gas-phase dissociation SiCl(OMe)3⁺ → Si(OMe)3 + Cl⁺
functional: ωB97M-V//ωB97X-D3(BJ)
remark: not checked against measurements
dissociation energy at 0 K: 8.29 eV

gas-phase dissociation ZrCl(NMe2)⁺ → Zr(NMe2) + Cl⁺
functional: ωB97M-V//ωB97X-D3(BJ)
remark: not checked against measurements; a ground state's spin is unsure
dissociation energy at 0 K: 12.03 eV

gas-phase dissociation PbMe2⁺ → PbMe + CH3⁺
functional: ωB97M-V//ωB97X-D3(BJ)
remark: not checked against measurements
dissociation energy at 0 K: 3.92 eV

gas-phase dissociation HNsBu2⁺ → CH3CH2CH(CH3)NH⁺ (rearranged) + CH3CHCH2CH3, parent molecule: di-sec-butylamine
functional: ωB97M-V//ωB97X-D3(BJ)
remark: not checked against measurements
dissociation energy at 0 K: 0.49 eV

gas-phase dissociation MoCpH(CO)2⁺ → MoH(CO)2 + Cp⁺
functional: ωB97M-V//ωB97X-D3(BJ)
remark: not checked against measurements
dissociation energy at 0 K: 5.63 eV

the gas-phase dissociation S2⁻ → S⁻ + S, parent molecule: disulfur
functional: ωB97M-V//ωB97X-D3(BJ)
remark: not checked against measurements
dissociation energy at 0 K: 4.03 eV

the gas-phase dissociation CF3NF2⁺ → CF3⁺ + NF2, parent molecule: pentafluoromethylamine
functional: ωB97M-V//ωB97X-D3(BJ)
remark: not checked against measurements
dissociation energy at 0 K: 0.41 eV

the gas-phase dissociation AuMe3(PMe3)⁻ (in loosely held pieces) → AuMe2(PMe3) + CH3⁻
functional: ωB97M-V//ωB97X-D3(BJ)
remark: not checked against measurements; the ion is at best metastable; a dipole-bound anion wouldn't show in this basis
dissociation energy at 0 K: 2.30 eV